Calculated properties

According to HSE06, Pt in an interstitial position (Pt$_{\mathrm{i}}$) in wurtzite gallium nitride in P6$_3$mc, no. 186 (lowest-energy structure taken separately for each charge) (remark: not checked against measurements) has a hydrostatic strain-induced shift in formation energy for charge state q = +1 at ΔV/V = -1.5%, with E$_F$ at the valence band maximum of 422 meV, a hydrostatic strain-induced shift in formation energy for charge state q = +1 at ΔV/V = +1.5%, with E$_F$ at the valence band maximum of -420 meV, a strain-induced shift in formation energy under -2% in-plane biaxial strain on (001), q = +1, E$_F$ = E$_{VBM}$ of 933 meV, a strain-induced shift in formation energy under +2% in-plane biaxial strain on (001), q = +1, E$_F$ = E$_{VBM}$ of -776 meV, a strain-induced shift in formation energy for the lowest-energy defect orientation, uniaxial stress along [100], -1% strain, q = +1, E$_F$ = E$_{VBM}$ of 154 meV and a strain-induced shift in formation energy for the lowest-energy defect orientation, uniaxial stress along [100], +1% strain, q = +1, E$_F$ = E$_{VBM}$ of -156 meV.
According to r2SCAN+rVV10, a supported Mg_4 cluster on a single layer of WSe$_2$ (most stable structure that is 3D or stands on the surface) has a shortest Mg-Mg distance in the cluster of 3.05 angstrom, a shortest distance to a surface Se atom of 3.00 angstrom, a net atomic charge summed over the cluster, Bader method of 1.49 e, a Σm_Hirshfeld over the cluster atoms (spin only) of 0.0 Bohr magnetons and an E$_{adh}$, frozen free-cluster reference (positive = bound) of 0.87 eV.
At the ωB97X-D3(BJ) level, gaseous Fe(OH)(Me-amd)⁺ (sextet, cation of: (N,N'-dimethylacetamidinato)(hydroxo)iron) shows a zero-point vibrational energy (ZPVE) of 3.926 eV.
According to HSE06 (relaxed in HSE06) + transition-state theory with r2SCAN prefactors, an O vacancy holding one H in amorphous In-Ga-Zn oxide (In:Ga:Zn = 2:3:1) (mean over sites) (remark: a learned potential made the glass; not checked against measurements; in r2SCAN it would probably ionise first at some sites) has a log10 of the hop rate (s⁻¹) for the lowest-barrier H jump between metal atoms, charge state +1, 100 °C of -4.3, a log10 of the hop rate (s⁻¹) for the lowest-barrier H jump between metal atoms, charge state +1, 250 °C of 0.6 and a log10 of the hop rate (s⁻¹) for the lowest-barrier H jump between metal atoms, charge state +1, 400 °C of 3.4.
At the rev-vdW-DF2//r2SCAN+rVV10 level, the reaction PH3(g) → PH2* + H* (dissociative adsorption) at the two atoms of the upper terrace's last dimer (bare Si and bare Si) on clean Si(001)-(2×1) with rebonded SB steps (surface cell area 4.73 nm²) (remark: not checked against measurements; a bare dimer is flat rather than buckled in some state; a structure isn't fully relaxed; other bonds change too; the steps were kept buckled, though a level form with spins is lower in some methods) shows an E$_{rxn}$ (product vs. separated reactants) of -2.02 eV.
According to r2SCAN, NaTl in Fd-3m (remark: the lattice has imaginary phonons at 295 K in one or more functionals) has a lattice parameter a of 7.489 angstrom. Experiment gives it a = 7.47 Å (NaTl type).
At the ωB97M-V//r2SCAN+rVV10 level, the reaction In* + 3 F* + Zn(C2H5)2(g) → In vacancy + InF2(C2H5)(g) + ZnF(C2H5)(g) at a top In atom (originally bonded to 6 F) on InF3(01-12) (1.17 nm² cell) (remark: r2SCAN+rVV10 missed its lab check on which materials etch) shows a ΔE$_{overall}$ per atom removed of 4.03 eV.
According to DD-PBE0 on HSE06 geometries, Fe in an interstitial position (Fe$_{\mathrm{i}}$) in α-alumina (charge -1, spin 1/2, about C1 symmetry, nucleus: Al with 6 O at 1.73 to 2.02 Å, 4.49 Å from the atom with the most spin) (remark: this charge is never the stable one) has a quadrupole coupling constant C$_Q$(²⁷Al) of -12.3 MHz and a net unpaired spin inside the atomic Voronoi polyhedron of -0.004 electrons.